| Compound | Space group | System | Functional | Result |
|---|---|---|---|---|
| IrCo4Al5 | Cmmm, No. 65 | neutral V_Al (next to 4 Co and 4 Ir), supercell of 40 atoms | DFT-PBEsol | mean density of states in a window of roughly ±0.4 eV centred on EF 0.389 states/eV per atom |
| ZnGeO3 | Pnma, No. 62 | - | GW (G0W0 from r²SCAN) | calculated largest gap near EF 4.095 eV; calculated E_gap (HOMO-LUMO) 4.095 eV |